DFT results

tetragonal scandium aluminum nitride ScAlN2 in P-4m2, No. 115 by LDA → calculated Eg 2.05 eV
tetragonal BaPbCaWO6 in I-4, No. 82 by r²SCAN → mass per unit volume 7.631 g/cm3, mean nearest-neighbour distance 2.115 Å, unit-cell edge length a 5.852 Å, unit-cell parameter c 8.444 Å, average distance between Ba and its 12 nearest neighbours 2.966 Å, average distance between Pb and its 12 nearest neighbours 2.958 Å
monoclinic IrNi3GeSi3 in Pm, No. 6 by LDA (remark: doubtful: it includes the strain energy of another functional's geometry) → enthalpy of formation -0.56 eV/atom
cubic LiPd2Sn intermetallic in Fm-3m, No. 225, (110) face, film 9.0 angstroms in thickness by GGA-PBE → surface energy γ 0.84 J m-2